First-principles data

Ga-Zn-O in the amorphous phase (Ga:Zn at. ratio 2:1), O atom (neighbours Ga at 1.82 Å (which has 4 O), Ga at 1.83 Å (4 O), Zn at 2.02 Å (4 O); 2.28 Å from the defect) at an O vacancy (charge +2; the missing O was bonded to 3 Ga; nearest metals Ga at 2.3 Å, Ga at 2.4 Å, Ga at 2.7 Å, Zn at 2.9 Å and Ga at 3.1 Å)
functional: r2SCAN
remark: such values missed their lab check; a learned potential made the glass; includes a lasting rearrangement of the glass
C_Q (e²qQ/h) of ¹⁷O: 5.53 MHz
EFG asymmetry parameter η: 0.74

amorphous In-Ga oxide (In:Ga = 1:5), O atom (bonded to 2 Ga at 1.78 Å), defect-free, quenched sample 6
functional: HSE06 on r²SCAN geometries
remark: such values missed their lab check; a learned potential made the glass
C_Q (e²qQ/h) of ¹⁷O: -6.00 MHz

a-InGaZnO (In:Ga:Zn = 3:2:1), O atom (bonded to 2 In and 1 Ga at 1.83 to 2.13 Å) (the lower in coupling of 2 such), defect-free, melt-quenched sample 5
functional: HSE06 on r²SCAN geometries
remark: such values missed their lab check; a learned potential made the glass
C_Q (e²qQ/h) of ¹⁷O: 4.82 MHz

In-Ga-O in the amorphous phase (In:Ga at. ratio 1:2), O atom (bonded to 1 In and 2 Ga; 3.83 Å from the defect) at an O vacancy (charge 0; the missing O was bonded to 3 Ga; nearest metals Ga at 1.4 Å, Ga at 1.6 Å, Ga at 2.3 Å, In at 3.2 Å and In at 3.7 Å)
functional: LAK on r²SCAN geometries
remark: such values missed their lab check; a learned potential made the glass; includes a lasting rearrangement of the glass
C_Q (e²qQ/h) of ¹⁷O: 4.92 MHz

amorphous-phase InGaZnO<sub>4</sub>, O atom (bonded to 2 In, 1 Ga and 1 Zn; 2.80 Å from the defect) at an O vacancy holding one H (charge -1; as H on metal; the missing O was bonded to 3 In; nearest metals In at 1.7 Å, In at 1.8 Å, In at 2.2 Å, Zn at 3.1 Å and In at 3.2 Å)
functional: r2SCAN
remark: such values missed their lab check; a learned potential made the glass; it may ionize in a larger cell; metals trap two of the electrons, and in HSE06 such forms are almost never as stable as charge +1
C_Q (e²qQ/h) of ¹⁷O: -1.96 MHz
EFG asymmetry parameter η: 0.63

In-Ga-O in the amorphous phase (In:Ga at. ratio 2:1), O atom (bonded to 3 In and 1 Ga; 3.87 Å from the defect) at interstitial H (charge +1; as a hydroxyl; nearest metals In at 2.6 Å, In at 2.8 Å, In at 2.8 Å, Ga at 3.3 Å and In at 3.6 Å)
functional: HSE06 on r²SCAN geometries
remark: such values missed their lab check; a learned potential made the glass; the sign means little, as η is near 1
C_Q (e²qQ/h) of ¹⁷O: -3.52 MHz

a-InGaZnO (In:Ga:Zn = 2:3:1), O atom (bonded to 1 In and 2 Ga; 3.61 Å from the defect) at interstitial H (charge -1; as a hydroxyl; nearest metals Ga at 2.5 Å, In at 2.6 Å, In at 2.7 Å, In at 3.0 Å and In at 3.2 Å)
functional: HSE06 on r²SCAN geometries
remark: such values missed their lab check; a learned potential made the glass; it may ionize in a larger cell; metals trap two of the electrons, and in HSE06 such forms are almost never as stable as charge +1
C_Q (e²qQ/h) of ¹⁷O: 5.90 MHz

Ga-Zn-O in the amorphous phase (Ga:Zn at. ratio 5:1), O atom (bonded to 3 Ga at 1.89 to 1.92 Å) (the lower in coupling of 2 such), defect-free, melt-quenched sample 5
functional: r2SCAN
remark: such values missed their lab check; a learned potential made the glass
C_Q (e²qQ/h) of ¹⁷O: 4.43 MHz
EFG asymmetry parameter η: 0.51